Formula & Symmetry & System & Theory & Remark & Result & experiment \\
\hline
CdHgTe2 & P3m1 & - & PET-OMat-S+D3(BJ) (machine-learned potential) & without LO-TO splitting & highest-frequency Γ mode without LO–TO splitting 144 cm⁻¹ & - \\
lead titanate (PbTiO3) & Pm-3m & 5 GPa & LDA (VWN) & doubtful & CBM effective mass 0.60 mₑ & - \\
Ag2 Fe2 O7 Si2 & Ama2 & - & PBE+U & - & largest local magnetic moment (spin contribution) 3.720 μB & - \\
Ga2 N1 P1 & Cm & uniaxially strained by -1% along [100] & PET-OMat-S (machine-learned potential) & - & volume per atom 15.8 Å3/atom & - \\
zinc sulfide (ZnS) & P3m1 & uniaxially strained by -1.2% along [0001] & RPBE & - & reciprocal of the direction-averaged inverse hole effective mass 0.438 mₑ & unstrained ZnS (phase not stated): hole mass 0.59 m_e \\
ordered Sn0.1Si0.4Ge0.5 & I-4 & +1% strain along the [001] axis, no transverse cell relaxation & AM05 & - & CBM effective mass 0.26 mₑ & - \\
ordered Hf0.125Ti0.875Si & Pm & - & PET-MAD-S 1.6 (machine-learned potential) & - & Voigt–Reuss–Hill shear modulus 94.45 GPa; modulus of elasticity (Hill average) 230.7 GPa; Poisson's ratio from the Hill-averaged bulk and shear moduli 0.221; longitudinal acoustic velocity (polycrystalline average) 7.214 km s⁻¹; S-wave velocity of the polycrystalline material 4.315 km s⁻¹; θD from elastic constants 575.1 K & - \\
ordered In0.5Ga0.5Se0.5Te0.5 & P4mm & - & DFT (r2SCAN) & doubtful: it includes the strain energy of another functional's geometry & formation enthalpy -0.02 eV/atom & - \\
LiBiO3 & R-3c & - & PBE+D3 & - & formation enthalpy -1.19 eV/atom & - \\
ordered W0.75Mo0.25S2 & P-6m2 & - & rev-vdW-DF2 & - & density ρ 6.961 g/cm3; mean distance to the closest neighbouring atom 2.415 angstrom; lattice parameter a 3.170 angstrom; lattice constant c 24.77 angstrom; average nearest-neighbor distance at the 3-coordinate S site 2.415 angstrom & - \\
Au1 Mg5 & R32 & - & DFT (PBEsol) & - & formation enthalpy -0.19 eV/atom & - \\
ordered Cd0.25Zn0.75S0.75Se0.25 & Pm & (001) in-plane biaxial strain of +1% & PBEsol+D3 & - & calculated Eg 1.48 eV & - \\